Ti3Sn (space group Pm-3m) by r²SCAN+SOC -> density of states within about 0.4 eV of the Fermi level 1.345 states/eV per atom
Ti3Ta3C4Si2 (space group P-3m1), neutral Si vacancy, 48-atom cell, from the pure elements by DFT-PBEsol -> defect formation energy 2.16 eV
CdHgTe2 (110) (space group I-42d), 11.5 Å thin film by HISS -> calculated band gap 1.76 eV
Co2PtNi3 (space group C2/m), neutral missing Pt atom (v(Pt)), cell size N_atoms = 36 by DFT-r2SCAN -> density of states within about 0.4 eV of the Fermi level 1.008 states/eV per atom, spin polarisation near the Fermi level -71.31 %, net spin moment of the cell 37.55 μB, largest spin moment on one atom 2.001 μB
Ti2MnPt2CuAl2 (space group P-4m2), Si atom occupying an Al lattice site (Si(Al)), 1-in-8 replacement by MACE-MPA-0 (machine-learned potential) -> substitution energy 0.61 eV
Na2CdSnBr6 (space group R3), Pb atom occupying a Sn lattice site (Pb(Sn)), 1-in-4 replacement by DFT-r2SCAN -> lattice constant a 7.334 Å, lattice constant c 19.89 Å, mean distance from the doped site to its 6 nearest neighbours 3.034 Å, change in volume per atom 0.321 %
HfW2TiO8 (space group Imm2) by BEEF-vdW -> density of states within about 0.4 eV of the Fermi level 0.423 states/eV per atom
ZrAuGa (110) (space group Pnma), 5.2 Å thin film by DFT-HSE06 -> calculated band gap 0.00 eV
germanium (space group P4_32_12) by vdW-DF2 -> calculated widest gap near the Fermi level 0.343 eV, calculated gap between filled and empty levels 0.343 eV
pilsenite (Bi4Te3), Ag atom occupying a Bi lattice site (Ag(Bi)) (6-fold site), 1-in-16 replacement by DFT-r2SCAN -> lattice constant a 4.436 Å, lattice constant c 43.13 Å, mean distance from the doped site to its 6 nearest neighbours 3.112 Å, change in volume per atom -2.652 %
Ti2Pt2AlSb (space group I-42d) by DFT-PBEsol -> onset of strong absorption (10 per μm) 1.411 eV, reflectance at 589 nm 57.64 %, refractive index at 589 nm 4.513, extinction coefficient at 589 nm 3.496, refractive index at 193 nm 1.623, extinction coefficient at 193 nm 2.292
BaCa4Zn (110) (space group P4/mmm), 10.8 Å thin film by DFT-r2SCAN -> surface energy 0.44 J/m2
Ca2Pt4AgGa3 (space group P-4m2), Zn atom occupying a Ga lattice site (Zn(Ga)) (5-fold site), 1-in-12 replacement by r²SCAN-L -> density of states within about 0.4 eV of the Fermi level 0.362 states/eV per atom
PtSbAs (space group P213), (001) surface, 12.4 Å film by DFT-HSE06 -> calculated band gap 0.31 eV
KRbCdCl2Br2 (space group Cmcm) by MS1 -> mean electron mass 0.49 m_e
TaCo4Ag (space group F-43m) by optB86b-vdW -> density of states within about 0.4 eV of the Fermi level 1.339 states/eV per atom, spin polarisation near the Fermi level -47.38 %, largest spin moment on one atom 0.891 μB